Calculated properties

[DFT (r2SCAN)] In2Al4As5P (P3m1, no. 156): formation energy from the elements = -0.52 eV per atom
[r²SCAN+rVV10] TiO3 (titanium oxide) (Cmcm, no. 63) (remark: doubtful: it includes the strain energy of another functional's geometry): formation energy from the elements = -2.39 eV per atom
[DFT (r2SCAN)] Pd12Sn3Sb (palladium tin antimonide) (Fmm2, no. 42) (remark: doubtful: it includes the strain energy of another functional's geometry): formation energy from the elements = -0.45 eV per atom
[DFT (r2SCAN)] intermetallic CuAg3Au3In3 (P3m1, no. 156) (remark: doubtful: it includes the strain energy of another functional's geometry): formation energy from the elements = -0.07 eV per atom
[DFT (LDA)] Zr2Ru6C (Fm-3m): formation energy from the elements = -0.32 eV per atom
[RPA@r²SCAN] intermetallic NiCu2Al3 (P4/mmm, no. 123): formation energy from the elements = -0.34 eV per atom
[DFT (r2SCAN)] Lu2Bi4O9 (lutetium bismuth oxide) (C2/m, no. 12): formation energy from the elements = -2.10 eV per atom
[DFT (r2SCAN)] Mg2RuFeO6 (magnesium ruthenium iron oxide) (R3, no. 146), R3 order with 77% unlike pairs (remark: doubtful): formation energy from the elements = -2.03 eV per atom
[DFT (PBEsol)] Cs2Rb2AuBr2Cl (P2/m, no. 10): formation energy from the elements = -1.45 eV per atom
[DFT (PBEsol)] SrScS2 (strontium scandium sulfide) (Imma, no. 74), C2/m order: formation energy from the elements = -1.97 eV per atom
[hybrid DFT (HSE06)] intermetallic CaMg3Hf4Co6 (Pm, no. 6): formation energy from the elements = 0.26 eV per atom
[DFT (r2SCAN)] CoPdSi2 (cobalt palladium silicide) (Pmc2_1, no. 26): formation energy from the elements = -0.48 eV per atom
[DFT (r2SCAN)] MgCdBe2Te4 (P3m1): formation energy from the elements = -0.55 eV per atom
[SevenNet-0 (machine-learned potential)] intermetallic Co2Pd5Ni5 (C2/m, no. 12): formation energy from the elements = 0.06 eV per atom
[DFT (PBEsol)] Ni2CuSn (F-43m): formation energy from the elements = -0.07 eV per atom
[DFT (r2SCAN)] Ga3Al5N8 (P1), P1 order with 50% unlike pairs: formation energy from the elements = -1.31 eV per atom